Calculated properties

free-standing rutile (P42/mnm) TiO2(101) slab with 6 cation layers, bare surfaces by r2SCAN+rVV10 (remark: not checked against measurements; these methods wrongly put other TiO2 phases below rutile) → energy difference ΔE relative to the bulk tetragonal rutile (P42/mnm) phase 380.2 meV per cation